{"formula": "NiPdIn2", "sg": "Pmm2", "case": "-1% biaxial strain in the (001) plane", "xc": "r2SCAN+rVV10", "cell volume per atom [Å³ per atom]": 15.9}
{"formula": "Fe5Ga2Si", "sg": "I4/mmm", "case": "-1.5% biaxial strain in the (001) plane", "xc": "SevenNet-0 (machine-learned potential)", "cell volume per atom [Å³ per atom]": 11.7}
{"formula": "tetragonal Cu2Al3", "sg": "I4/mmm", "xc": "MACE-MPA-0 (machine-learned potential)", "cell volume per atom [Å³ per atom]": 14.1}
{"formula": "Ru3PtNi2", "sg": "P3m1", "xc": "r2SCAN meta-GGA", "cell volume per atom [Å³ per atom]": 13.1}
{"formula": "monoclinic W3Cu2Al4", "sg": "C2/m", "xc": "DFT (PBEsol)", "cell volume per atom [Å³ per atom]": 14.2}
{"formula": "cubic Nb2MoNi", "sg": "Fm-3m", "xc": "BEEF-vdW", "cell volume per atom [Å³ per atom]": 15.9}
{"formula": "trigonal RuCoCu2Al6", "sg": "P3m1", "xc": "PET-OMat-S (machine-learned potential)", "cell volume per atom [Å³ per atom]": 14.8}
{"formula": "Co2Pd", "sg": "P-3m1", "xc": "EAM (force field)", "cell volume per atom [Å³ per atom]": 12.6}
{"formula": "tetragonal Zn5In2S8", "sg": "I-4m2", "xc": "SevenNet-0 (machine-learned potential)", "cell volume per atom [Å³ per atom]": 22.4}
{"formula": "orthorhombic K2LiBi", "sg": "Cmcm", "xc": "optPBE-vdW", "cell volume per atom [Å³ per atom]": 37.5}
{"formula": "In4AlAsSb4", "sg": "R3m", "case": "-1% biaxial strain in the (0001) plane", "xc": "TM", "cell volume per atom [Å³ per atom]": 31.6}
{"formula": "trigonal Zr2TiSn2Se10", "sg": "P3m1", "xc": "HSE06+D3", "cell volume per atom [Å³ per atom]": 25.5}